Computed values

HSE06 on r2SCAN geometries predicts that an In atom (bonded to 5 O; 3.76 Å from the defect) at an O vacancy (charge +2; the missing O was bonded to 1 In, 1 Ga and 1 Zn; nearest metals In at 2.2 Å, Ga at 2.3 Å, Zn at 2.4 Å, Zn at 3.2 Å and Zn at 3.3 Å) in amorphous In-Ga-Zn-O (In:Ga:Zn = 1:1:2) (remark: such values missed their lab check, which had only other elements; a learned potential made the glass) has a C_Q(¹¹⁵In) of 204 MHz.
r2SCAN+rVV10 predicts that the etch step (*Ge)SiH2Cl + H2O(g) → *GeH + SiH2Cl(OH)(g) (H2O breaking the last Si-Ge back bond) on H/Ge(111) at a coverage of one H on every top-layer Ge atom (1.25 nm² slab model) has a μ⊥(TS) − μ⊥(initial surface) per cell, positive toward the vacuum of 0.20 e Å, a partial atomic charge (Hirshfeld) of the reacting Ge in the transition structure of -0.08 e, a partial atomic charge (Hirshfeld) of the reacting Si in the transition structure of 0.37 e, a partial atomic charge (Hirshfeld) of the reacting O in the transition structure of -0.12 e, a partial atomic charge (Hirshfeld) of the reacting H in the transition structure of 0.12 e and an outward dipole difference per cell, μ_final − μ_initial, between the surfaces after and before the step, with any gaseous product desorbed of 0.09 e Å.
r2SCAN+rVV10 gives the reaction AsH2C(CH3)3(g) → AsHC(CH3)3* + H* (dissociative adsorption) at the two atoms of one dimer (bare As and bare As) on clean AlAs(001)-c(4×4)β surface (middle dimer of the dimer group, 1.28 nm² slab cell) a TS distance between the two As atoms that become bonded of 2.87 Å, a transition-state interatomic distance of the H–As bond made in the reaction of 1.56 Å, a TS bond length of the As–H bond that is cleaved of 2.33 Å and a lower bound on the imaginary vibrational wavenumber of the transition state of 529 cm⁻¹.
BEEF-vdW on rev-vdW-DF2 geometries gives an ordered monolayer of C6H6O (R-OH → RO* + H*, R = phenyl, H* on a surface anion) on bare monoclinic ZrO2(001) (3.73 molecules per nm², 1 per cell) (remark: not checked against measurements; the surface may rebuild to a lower form) a ΔE_rxn per molecule (vs uncoated surface + gas, negative if favourable) of -1.51 eV.
optB88-vdW//rev-vdW-DF2 gives SiI on Si-terminated TaSi2(10-12) with 7.9 preadsorbed Si atoms per nm² (lateral cell area: 1.53 nm²) (remark: the same calculation in rev-vdW-DF2 missed its lab check on clean surfaces; the surface itself rearranges) a formation energy (gas-phase references: SiH4, HI, H2) of -1.30 eV and a ΔΔE_ads vs. clean surface (positive = weaker binding) of 0.27 eV.
HSE06 ΔSCF on r2SCAN+rVV10 geometries predicts that an N atom (bonded to 2 H and C, and to La of the surface; donating 2 H bonds to O) of intact adsorbed aniline on hydroxylated h-La2O3(0001) with 10.0 OH nm⁻² (coverage 0.83 × 10¹⁴ cm⁻²) (remark: its lab check passed, but had no case like this; one of several forms of this termination; the surface is metastable, as it has a lower form; a bond of the surface opens; a little less sure, as it converged slowly) has a N 1s BE (vs. E_vac of the adsorbate-free surface, one-point calibration to experiment) of 403.31 eV.
r2SCAN with half a core hole predicts that an O atom (neighbours Zn at 1.98 Å (which has 4 O), In at 2.11 Å (5 O), In at 2.11 Å (6 O)) in amorphous In-Ga-Zn-O (In:Ga:Zn = 2:3:1) (melt-quench model no. 8, without defects, 1 eV smearing, energy calibration from the experimental ZnO peak position) (remark: such values missed their lab check; a learned potential made the glass) has a X-ray absorption onset E_onset at the O K edge (0.25 Mb criterion) of 531.05 eV, a center of gravity of the O K-edge absorption from 528 to 548 eV of 538.27 eV, a position of the 1st of 5 absorption peaks at the O K edge of 532.5 eV, an energy position of oxygen K-edge XANES peak 2 of 5 of 535.8 eV, an O K-edge XANES peak position (peak 3 of 5) of 537.5 eV and a 4th peak energy in O K-XANES (of 5 peaks) of 540.1 eV.
HISS predicts that V_N near the Si3N4/GaN(1-100) interface (0.5 Å into GaN from interface 2, local environment 3 Ga + 1 Si) (remark: one site in one model; a metastable level in HSE06; includes a wider rearrangement of the stack; involves a charge at which the stack's own anions bond to each other; not converged with the cell's size; the same calculation in HSE06 missed its lab check) has a thermodynamic charge-state transition energy (+3/+2) from the valence band top of GaN of 2.20 eV.